Calculated properties

## Nb3B4 [Immm], +4.5% shear strain between [010] and [100]
r2SCAN results
mean distance to the nearest neighbour: 2.058 Å
shortest distance from B to its first shell of neighbours: 1.811 Å
longest distance from B to its first shell of neighbours: 1.840 Å

## tetragonal PtBaN [P42/mmc], strained +6.75% in shear between [100] and [001]
r2SCAN results
mean distance to the nearest neighbour: 2.221 Å
shortest distance from N to its first shell of neighbours: 1.931 Å
longest distance from N to its first shell of neighbours: 1.932 Å